We ran r2SCAN+U on LiPbMoF6 (P-31c, No. 163) and found that its first-neighbor distance r(Li–F) is 2.04 Å, its first-neighbor distance r(Mo–F) is 2.07 Å and its first-neighbor distance r(Pb–F) is 2.47 Å.

We ran DFT (r2SCAN) on Cu2MnGeS4 (Pmn2_1, No. 31) and found that its first-neighbor distance r(Ge–S) is 2.24 Å, its first-neighbor distance r(Cu–S) is 2.28 Å and its first-neighbor distance r(Mn–S) is 2.40 Å.

When CsPu(SO4)2 (R-3, No. 148) is calculated with r2SCAN+U, the first-neighbor distance r(S–O) is 1.45 Å, the first-neighbor distance r(Pu–O) is 2.37 Å and the first-neighbor distance r(Cs–O) is 3.18 Å.

When LaSc5In3 (P-62m, No. 189) is calculated with DFT (r2SCAN), the first-neighbor distance r(Sc–In) is 2.85 Å, the first-neighbor distance r(La–La) is 2.90 Å and the first-neighbor distance r(Sc–Sc) is 3.14 Å.

When CsRbAu2Se2 (Amm2, No. 38) is calculated with r2SCAN+rVV10, the first-neighbor distance r(Au–Se) is 2.43 Å, the first-neighbor distance r(Rb–Se) is 3.51 Å and the first-neighbor distance r(Cs–Se) is 3.53 Å.

When Sr3LaCu4O8 (Pmc21) is calculated with r2SCAN+U, the first-neighbor distance r(Cu–O) is 1.80 Å, the first-neighbor distance r(La–O) is 2.47 Å and the first-neighbor distance r(Sr–O) is 2.58 Å.

We ran r2SCAN+rVV10 on Nb2MoSe4S2 (R3m, No. 160) and found that its first-neighbor distance r(Mo–S) is 2.45 Å and its first-neighbor distance r(Nb–Se) is 2.58 Å.

When YRh2Al5 (Immm, No. 71) is calculated with DFT (r2SCAN), the first-neighbor distance r(Rh–Al) is 2.39 Å and the first-neighbor distance r(Y–Rh) is 3.17 Å.

We ran DFT (r2SCAN) on Sc4ZrRh (P4/mmm, No. 123) and found that its first-neighbor distance r(Sc–Rh) is 2.79 Å and its first-neighbor distance r(Sc–Zr) is 3.19 Å.

We ran r2SCAN+rVV10 on C12H6N4O2S2 (P2_1/c, No. 14) and found that its first-neighbor distance r(C–H) is 1.08 Å, its first-neighbor distance r(C–N) is 1.30 Å, its first-neighbor distance r(C–O) is 1.35 Å, its first-neighbor distance r(C–C) is 1.37 Å and its first-neighbor distance r(C–S) is 1.70 Å.

When Tl3DyBi2Se6 (C2/m, No. 12) is calculated with r2SCAN+rVV10, the first-neighbor distance r(Dy–Se) is 2.88 Å, the first-neighbor distance r(Bi–Se) is 2.94 Å and the first-neighbor distance r(Tl–Se) is 3.24 Å.

When Li2MgSbH (P4/mmm, No. 123) is calculated with DFT (r2SCAN), the first-neighbor distance r(Li–H) is 2.10 Å, the first-neighbor distance r(Mg–H) is 2.19 Å and the first-neighbor distance r(Mg–Sb) is 2.97 Å.

When KTl2TbCl6 (P2_1/c, No. 14) is calculated with r2SCAN+rVV10, the first-neighbor distance r(Tb–Cl) is 2.65 Å, the first-neighbor distance r(K–Cl) is 3.02 Å and the first-neighbor distance r(Tl–Cl) is 3.09 Å.

When K3Ho(PO4)2 (P21/m) is calculated with DFT (r2SCAN), the first-neighbor distance r(P–O) is 1.53 Å, the first-neighbor distance r(Ho–O) is 2.23 Å and the first-neighbor distance r(K–O) is 2.58 Å.

We ran r2SCAN+rVV10 on Ba4As2ICl (P2/m, No. 10) and found that its first-neighbor distance r(Ba–As) is 3.21 Å, its first-neighbor distance r(Ba–Cl) is 3.52 Å and its first-neighbor distance r(Ba–I) is 3.57 Å.

When MoSeS3Cl (P-1, No. 2) is calculated with r2SCAN+rVV10, the first-neighbor distance r(S–S) is 2.02 Å, the first-neighbor distance r(Mo–S) is 2.40 Å, the first-neighbor distance r(Se–S) is 2.41 Å and the first-neighbor distance r(Se–Cl) is 2.46 Å.

When NiPdGe (P4/nmm, No. 129) is calculated with DFT (r2SCAN), the first-neighbor distance r(Ni–Ge) is 2.36 Å and the first-neighbor distance r(Pd–Ge) is 2.46 Å.

When TlGaP4O12 (C2/m, No. 12) is calculated with DFT (r2SCAN), the first-neighbor distance r(P–O) is 1.47 Å, the first-neighbor distance r(Ga–O) is 1.92 Å and the first-neighbor distance r(Tl–O) is 2.81 Å.

When ZrTeSe4 (P2/m, No. 10) is calculated with r2SCAN+rVV10, the first-neighbor distance r(Zr–Se) is 2.70 Å and the first-neighbor distance r(Te–Se) is 2.78 Å.

We ran DFT (r2SCAN) on Co3Be2Ge (P-3m1) and found that its first-neighbor distance r(Co–Be) is 2.21 Å and its first-neighbor distance r(Co–Ge) is 2.32 Å.

We ran DFT (r2SCAN) on BaCu2Al5 (Immm, No. 71) and found that its first-neighbor distance r(Cu–Al) is 2.36 Å and its first-neighbor distance r(Ba–Cu) is 3.36 Å.

When Sc2Mg (P-3m1, No. 164) is calculated with DFT (r2SCAN), the first-neighbor distance r(Sc–Sc) is 3.20 Å and the first-neighbor distance r(Mg–Mg) is 3.27 Å.

We ran r2SCAN+rVV10 on C12H16N2O4S (C2, No. 5) and found that its first-neighbor distance r(H–N) is 1.03 Å, its first-neighbor distance r(C–H) is 1.08 Å, its first-neighbor distance r(C–C) is 1.39 Å and its first-neighbor distance r(O–S) is 1.47 Å.

We ran DFT (r2SCAN) on Ta4FeP (P4/mcc) and found that its first-neighbor distance r(Fe–Fe) is 2.47 Å, its first-neighbor distance r(P–P) is 2.47 Å and its first-neighbor distance r(Ta–Fe) is 2.59 Å.